DFT results

Q: What does HSE06+BSE give for wakefieldite (YVO4) (+4.5% shear strain between [001] and [100])?
A: The lowest direct exciton binding energy is 1.051 eV, the lowest optically allowed excitonic transition energy is 4.057 eV and the BSE refractive index at 589 nm is 2.102.
In the lab, unstrained YVO4 (zircon type, I41/amd) shows a refractive index of 1.98 (at 589 nm, synthetic).